r²SCAN+U gives Na2BaCuV2O8 (C2/c) an electrons per atom (filled shells, O 2p) of 5.0 and a band centre from the valence band top (filled shells, O 2p) of -2.01 eV.

r²SCAN+rVV10 gives C14H12CdN6O6 (P21/c) an electrons per atom (filled shells, Cd 4d) of 10, a band centre from the valence band top (filled shells, Cd 4d) of -6.90 eV, an electrons per atom (filled shells, C 2p) of 2.3, a band centre from the valence band top (filled shells, C 2p) of -5.58 eV, an electrons per atom (filled shells, O 2p) of 4.9 and a band centre from the valence band top (filled shells, O 2p) of -3.98 eV.

DFT-r2SCAN predicts that NiHf8Te6 (Pmmn) has an electrons per atom (filled shells, Ni 3d) of 8.7, a band centre from the Fermi level (filled shells, Ni 3d) of -2.59 eV, an electrons per atom (filled shells, Hf 5d) of 3.1, a band centre from the Fermi level (filled shells, Hf 5d) of -2.24 eV, an electrons per atom (filled shells, Te 5s) of 1.7 and a band centre from the Fermi level (filled shells, Te 5s) of -12.18 eV.

DFT-r2SCAN predicts that zirconium tin carbide MAX phase (P6<sub>3</sub>/mmc, #194) has an electrons per atom (filled shells, C 2p) of 3.3 and a band centre from the Fermi level (filled shells, C 2p) of -3.50 eV.

DFT-r2SCAN gives NbPt<sub>4</sub>Zn<sub>3</sub> (P4/mmm, #123) an electrons per atom (filled shells, Nb 4d) of 4.2, a band centre from the Fermi level (filled shells, Nb 4d) of -2.77 eV, an electrons per atom (filled shells, Pt 5d) of 9.2, a band centre from the Fermi level (filled shells, Pt 5d) of -3.69 eV, an electrons per atom (filled shells, Zn 3d) of 10 and a band centre from the Fermi level (filled shells, Zn 3d) of -7.50 eV.

r²SCAN+rVV10 predicts that BaN<sub>2</sub>Br<sub>2</sub> (P-3m1, #164) has an electrons per atom (filled shells, Ba 5p) of 6.0, a band centre from the valence band top (filled shells, Ba 5p) of -10.84 eV, an electrons per atom (filled shells, N 2p) of 3.1, a band centre from the valence band top (filled shells, N 2p) of -5.44 eV, an electrons per atom (filled shells, Br 4p) of 5.8 and a band centre from the valence band top (filled shells, Br 4p) of -0.58 eV.

r²SCAN+rVV10 gives Ba<sub>2</sub>Pt<sub>3</sub>AuBi<sub>4</sub> (P-4m2, #115) an electrons per atom (filled shells, Bi 6s) of 1.8, a band centre from the Fermi level (filled shells, Bi 6s) of -11.18 eV, an electrons per atom (filled shells, Bi 6p) of 3.6 and a band centre from the Fermi level (filled shells, Bi 6p) of -3.31 eV.

DFT-r2SCAN gives ordered NiSn<sub>0.5</sub>Ge<sub>0.5</sub> (P-6m2, #187) an electrons per atom (filled shells, Ni 3d) of 8.9, a band centre from the Fermi level (filled shells, Ni 3d) of -2.20 eV, an electrons per atom (filled shells, Sn 5s) of 1.5, a band centre from the Fermi level (filled shells, Sn 5s) of -7.60 eV, an electrons per atom (filled shells, Sn 5p) of 2.7 and a band centre from the Fermi level (filled shells, Sn 5p) of -3.57 eV.